Calculated properties

r2SCAN predicts that vacancy-mediated Bi diffusion in hexagonal MoP (P-6m2, #187) (on P's site, paired with a vacancy of P) has a Bader charge of Bi in the lowest-energy configuration of -0.14 e, a magnetic moment of Bi in the lowest-energy state of 0 Bohr magnetons, a relaxation volume in the lowest-energy state of 8.1 Å^3, a nearest bismuth-molybdenum separation in the lowest-energy state of 2.62 Å and a nearest bismuth-phosphorus separation in the lowest-energy state of 3.14 Å.
r2SCAN (VASP) gives Bi_N at the (111) intrinsic stacking fault in cubic AlN (F-43m, #216) (charge 0) a Q_Bader(Bi), site nearest the fault plane of -2.1 e, a distance from Bi on the site closest to the fault plane to its nearest Al neighbor of 2.378 Å, a Bi off-site displacement (site nearest the fault plane) of 0.04 Å, a bismuth Bader net charge away from the fault (bulk-like site) of -2.0 e, a distance from Bi to its nearest Al neighbor in the bulk-like region far from the fault of 2.372 Å and a Bi off-site displacement (far from the fault plane) of 0.02 Å.
r2SCAN gives Bi at the Rh position (Bi_Rh) in cubic AlRh (Pm-3m, #221) a q_Bader(Bi) of -0.71 e, a μ(Bi) of 0 Bohr magnetons, a trace of the relaxation volume tensor of 17.6 Å^3, a minimum Bi-Al distance of 2.75 Å and a minimum Bi-Rh distance of 3.00 Å.
r2SCAN predicts that an extra Bi atom in amorphous Ni50Zr50 (relaxed from the largest voids, mean over sites) (remark: a learned potential made the glass) has a q_Bader(Bi) at the lowest-barrier saddle point of -0.97 e, a Bader volume of Bi at the saddle point of the lowest-barrier hop of 27.9 Å^3, a magnetic moment on Bi at the transition state for the lowest-energy-barrier hop of 0 Bohr magnetons and a d_NN(Bi) at the saddle point of the lowest-barrier hop of 2.60 Å.
r2SCAN gives Bi at the Pd position (Bi_Pd) in hexagonal Pd2Si (P-62m, #189) (the lowest of the inequivalent sites) a q_Bader(Bi) of 0.57 e, a μ(Bi) of 0 Bohr magnetons, a trace of the relaxation volume tensor of 19.3 Å^3, a minimum Bi-Pd distance of 2.71 Å and a minimum Bi-Si distance of 3.00 Å.